{"formula": "Rb6As2TeSe3S4", "sg": "P-1", "xc": "HSE06", "cell volume per atom [Å³/atom]": 35.4}